HSE gives AcCd3N3 [P6_3/mmc, no. 194] a magnetic moment per atom of 0.0 μB per atom.
r²SCAN gives B3PS2 [R3m, no. 160] a conduction-band effective mass of 0.44 m_0.
r²SCAN predicts that Li7B2 [P-6m2, no. 187] has a magnetic moment per atom of 0.0 μB per atom.
r²SCAN gives alpha-NbO2 [I4_1/a, no. 88] a high-frequency dielectric constant of 9.74, a lowest optical phonon frequency of 72 1/cm, a highest phonon frequency at Γ with the non-analytical term correction of 777 1/cm, a largest principal refractive index of 3.13 and a max. principal BEC of Nb of 7.85 e. Experiment gives NbO2 (I41/a) an electronic permittivity of 7.4 (low-temperature tetragonal, along c, 298 K, IR reflectance oscillator fit).
r2SCAN with independent particles and HSE06's gap, where absorption reaches 1 per μm predicts that Sn5O2(PO4)2 [C2, no. 5] (remark: by direct transitions alone, 0.76 eV above the indirect gap) has an optical absorption edge taken at α = 1 μm⁻¹ of 3.24 eV.
r²SCAN predicts that cubic perovskite NaMgF3 has a magnetic moment per atom of 0.0 μB per atom.
r²SCAN predicts that SrPdAsP [Amm2, no. 38] has an atomic volume of 23 A^3/atom.
r²SCAN predicts that InTeI [P2_1/c, no. 14] has a calculated Kane energy at the minimum direct band gap of 0.00 eV.